DFT results

Q: What does r2SCAN, for the best-conducting or the mean polarisation give for monoclinic Y2PtGe (space group P21/m, monoclinic) (remark: above a zero of ε1 at 0.89 eV that is too damped to count)?
A: The energy of the first plasmon for the polarisation of highest conductivity or averaged over polarisations is 14.39 eV.

Q: What does r2SCAN+rVV10, for the best-conducting or the mean polarisation give for trigonal LiSb4Te7 (space group P-3m1, trigonal) (wavelength: 750, thickness: 10) (remark: above a zero of ε1 at 0.18 eV that is too damped to count)?
A: The energy of the first plasmon for the polarisation of highest conductivity or averaged over polarisations is 16.35 eV.

Task: estimate the PBEsol, for the best-conducting or the mean polarisation result for tetragonal Y4Pd3Ga16 (space group P4/mmm, tetragonal) (wavelength: 633, thickness: 10) (remark: above a zero of ε1 at 0.70 eV that is too damped to count).
Answer: energy of the first plasmon for the polarisation of highest conductivity or averaged over polarisations 13.77 eV

Task: estimate the r2SCAN, for the best-conducting or the mean polarisation result for triclinic Hf4ZrC4 (space group P-1, triclinic) (remark: above a zero of ε1 at 0.82 eV that is too damped to count).
Answer: energy of the first plasmon for the polarisation of highest conductivity or averaged over polarisations 20.03 eV

Task: estimate the r2SCAN+rVV10, for the best-conducting or the mean polarisation result for tetragonal Sc5Sb4S (space group I4/mmm, tetragonal) (remark: above a zero of ε1 at 0.69 eV that is too damped to count).
Answer: energy of the first plasmon for the polarisation of highest conductivity or averaged over polarisations 16.13 eV

Q: What does r2SCAN, for the best-conducting or the mean polarisation give for Hf9Cr4Fe (space group P63/mmc) (remark: above a zero of ε1 at 0.30 eV that is too damped to count)?
A: The energy of the first plasmon for the polarisation of highest conductivity or averaged over polarisations is 17.90 eV.

Task: estimate the r2SCAN, for the best-conducting or the mean polarisation result for hexagonal AgZn3 (space group P-6m2, hexagonal) (wavelength: 633, thickness: 10).
Answer: energy of the first plasmon for the polarisation of highest conductivity or averaged over polarisations 10.38 eV

Task: estimate the r2SCAN+rVV10, for the best-conducting or the mean polarisation result for UHf4N6 (space group Cmcm) (remark: above a zero of ε1 at 2.30 eV that is too damped to count).
Answer: energy of the first plasmon for the polarisation of highest conductivity or averaged over polarisations 15.39 eV

Q: What does r2SCAN, for the best-conducting or the mean polarisation give for C40 VSi2 (space group P6422) (remark: above a zero of ε1 at 0.70 eV that is too damped to count)?
A: The energy of the first plasmon for the polarisation of highest conductivity or averaged over polarisations is 21.25 eV.

Q: What does r2SCAN+rVV10, for the best-conducting or the mean polarisation give for Cu3TeSe4 (space group Cmmm) (remark: above a zero of ε1 at 3.67 eV that is too damped to count)?
A: The energy of the first plasmon for the polarisation of highest conductivity or averaged over polarisations is 18.82 eV.

Q: What does r2SCAN, for the best-conducting or the mean polarisation give for orthorhombic Sc4BS3 (space group Cmmm, orthorhombic) (remark: above a zero of ε1 at 0.89 eV that is too damped to count)?
A: The energy of the first plasmon for the polarisation of highest conductivity or averaged over polarisations is 18.91 eV.

Task: estimate the r2SCAN, for the best-conducting or the mean polarisation result for tetragonal Nb5W4 (space group I4/mmm, tetragonal) (remark: above a zero of ε1 at 2.45 eV that is too damped to count).
Answer: energy of the first plasmon for the polarisation of highest conductivity or averaged over polarisations 14.38 eV

Q: What does r2SCAN, for the best-conducting or the mean polarisation give for tetragonal Cr5B3 (space group I4/mcm, tetragonal) (remark: above a zero of ε1 at 2.01 eV that is too damped to count)?
A: The energy of the first plasmon for the polarisation of highest conductivity or averaged over polarisations is 13.15 eV.

Q: What does PBEsol, for the best-conducting or the mean polarisation give for tetragonal Sc4TiN5 (space group I4/m, tetragonal) (wavelength: 555, thickness: 200)?
A: The energy of the first plasmon for the polarisation of highest conductivity or averaged over polarisations is 1.38 eV.

Task: estimate the r2SCAN, for the best-conducting or the mean polarisation result for hexagonal LaIr5 (space group P6/mmm, hexagonal).
Answer: energy of the first plasmon for the polarisation of highest conductivity or averaged over polarisations 8.21 eV

Q: What does r2SCAN+rVV10, for the best-conducting or the mean polarisation give for rhombohedral SrLa3Te4 (space group R-3m, rhombohedral) (remark: above a zero of ε1 at 1.62 eV that is too damped to count)?
A: The energy of the first plasmon for the polarisation of highest conductivity or averaged over polarisations is 10.33 eV.